According to PET-OMAD-S (machine-learned potential), the (010) facet of Na6ZnSn2 (C2/m) (t_film = 10.9 Å) has a surface formation energy of 0.38 J/m2.
According to WC, the (001) facet of B27 titanium monosilicide (t_film = 7.5 Å) (remark: doubtful: it includes the strain energy of another functional's geometry) has a surface formation energy of 2.64 J/m2.